Simulation summary

- wurtzite gallium nitride, (V_N–As_N) defect complex, charge 0, spin 1/2, about Cs symmetry, nucleus: Ga with 3 N at 1.94 to 1.99 Å, with the most spin, mean of 2 alike: PBEsol on HSE06 geometries (remark: the isotropic part lacks core polarization) gallium-69 contact hyperfine constant 733 MHz, ⁶⁹Ga anisotropic hyperfine parameter b (A∥ = a + 2b) 32.4 MHz